Simulation summary

crystal; case; method; remark; fluorine–xenon bond length [Å]; height z (z = 0 at the top heavy atom of the adsorbate-free surface) [Å]
bare, unpassivated (101) surface of the anatase polymorph of TiO2; F atom (bonded to Xe) of intact adsorbed XeF2, adsorption density 0.86 nm⁻²; r2SCAN+rVV10; at best metastable, as a reacted form is lower; 1.96; 3.4